PET-OMat-S (machine-learned potential) predicts that a (010)-oriented GeSiO4 surface in No. 65 (6.1 Å film) has a surface energy σ of 0.69 J/m2.

DFT-LDA predicts that a (001)-oriented rock-salt ZrC surface in No. 225 (7.0 Å film) (remark: doubtful: it includes the strain energy of another functional's geometry) has a surface energy σ of 2.04 J/m2. When ZrC (Fm-3m) is measured, the mean surface energy is 0.9 J/m².

DFT (PBEsol) predicts that a (100)-oriented CrCoCu surface in No. 44 (3.7 Å film) (remark: doubtful) has a surface energy σ of 2.80 J/m2.

r2SCAN meta-GGA gives a (101)-oriented rutile GeO2 surface (4.8 Å film) (remark: doubtful) a surface energy σ of 1.13 J/m2.

r2SCAN meta-GGA predicts that the (010) surface of AuCu4Al5 in Cm (8.2 Å film) has a surface energy σ of 1.32 J/m2.

DFT (PBE) predicts that a (11-20)-oriented Ti2Co2NiSi4 surface in No. 156 (7.5 Å film) (remark: doubtful: it includes the strain energy of another functional's geometry) has a surface energy σ of 1.70 J/m2.

PET-MAD-S 1.6 (machine-learned potential) gives a (010)-oriented InGaAl2P4 surface in No. 8 (7.9 Å film) a surface energy σ of 0.86 J/m2.

PET-OMAD-S (machine-learned potential) gives a (110)-oriented half-Heusler MgPtSb surface (4.5 Å film) a surface energy σ of 0.93 J/m2.

WC predicts that the (001) surface of rutile VO2 in P42/mnm (4.2 Å film) has a surface energy σ of 1.78 J/m2.

DFT-LDA gives a (010)-oriented orthorhombic ZnSiN2 surface in No. 33 (12.5 Å film) (remark: doubtful: it includes the strain energy of another functional's geometry) a surface energy σ of 2.57 J/m2.

PET-OMat-S (machine-learned potential) predicts that the (10-10) surface of NbCu in P63/mmc (3.4 Å film) has a surface energy σ of 1.77 J/m2.

PET-OMAD-S (machine-learned potential) gives a (0001)-oriented beta-MoSi2 surface in No. 180 (8.8 Å film) a surface energy σ of 1.92 J/m2.

DFT-LDA gives the (001) surface of NaMgF3 in Pnma (5.4 Å film) (remark: doubtful: it includes the strain energy of another functional's geometry) a surface energy σ of 0.90 J/m2.

MACE-MPA-0 (machine-learned potential) gives the (110) surface of HfZrN2 in P4/mmm (6.8 Å film) a surface energy σ of 1.43 J/m2.

PET-MAD-S 1.6 (machine-learned potential) predicts that a (010)-oriented Ta3CN2 surface in No. 38 (9.2 Å film) has a surface energy σ of 3.10 J/m2.

DFT (PBE) gives a (010)-oriented MnP-type CrAs surface (5.4 Å film) a surface energy σ of 1.34 J/m2.